Calculated properties

compound & system & theory & result \\
\hline
Sb2Te3 & recoiling Sb atom, tetradymite structure, bonded to 6 Te, 140-atom cell at 0 K, at r2SCAN+rVV10's lattice, kicked about 3° off [11-20], 43° from pointing at a bonded neighbour, on a line that passes 0.2 Å from the Sb atom 4.3 Å ahead, one trajectory after a recoil of 7.57 eV & r2SCAN molecular dynamics & kinetic energy of the struck atom (at 79.7 fs) 0.43 eV; kinetic energy of the struck atom (at 115.28 fs) 0.26 eV; kinetic energy of the struck atom (at 175.28 fs) 0.25 eV; kinetic energy of the struck atom (at 257.78 fs) 0.07 eV; kinetic energy of the struck atom (at 385.28 fs) 0.23 eV; kinetic energy of the struck atom (at 572.78 fs) 0.07 eV \\
BN & B PKA, hexagonal BN structure, bonded to 3 N, 192-atom cell at 0 K, at r2SCAN+rVV10's lattice, kicked along [0.82 0.18 -1 0.92], 69° from pointing at a bonded neighbour, on a line that passes 0.7 Å from the B atom 4.3 Å ahead, one trajectory after a recoil of 35.7 eV & r2SCAN molecular dynamics & kinetic energy of the struck atom (at 2.23 fs) 32.80 eV; kinetic energy of the struck atom (at 3.13 fs) 30.88 eV; kinetic energy of the struck atom (at 4.53 fs) 27.75 eV; kinetic energy of the struck atom (at 7.01 fs) 22.70 eV; kinetic energy of the struck atom (at 10.33 fs) 18.27 eV; kinetic energy of the struck atom (at 15.37 fs) 12.32 eV \\